Computed values

Compound & Symmetry & Functional & Width of hyperbolic range [eV] & Mean interband ε2 from 800 to 2500 nm \\
\hline
LaRhSbO & P4/nmm, tetragonal & DFT (r2SCAN) & 0.44 & 6.8 \\
Ca2PdZn2 & C2/c & DFT (r2SCAN) & 0.00 & 47 \\
Hf2ZrN2 & R-3m & DFT (r2SCAN) & 0.00 & 34 \\
VNi12Ge3 & P4/mmm, tetragonal & DFT (r2SCAN) & 0.00 & 60 \\
Y3RuAl3 & C2/m & DFT (r2SCAN) & 0.00 & 39 \\
BaCa2Zn6 & P6/mmm & DFT (r2SCAN) & 0.00 & 35 \\
Pd4BiSb & C2/m, monoclinic & DFT (r2SCAN) & 0.00 & 28 \\
Ba2Zn5Al3 & P-4m2, tetragonal & DFT (r2SCAN) & 0.00 & 33 \\